Calculated properties

[PBE] HgCdSeTe in No. 25, neutral Cuᵢ, cell size N_atoms = 32: largest host-atom relaxation distance = 0.234 angstrom
[r2SCAN] MgZn₂Se₃ in No. 156, neutral Mgᵢ, cell size N_atoms = 24: largest host-atom relaxation distance = 2.586 angstrom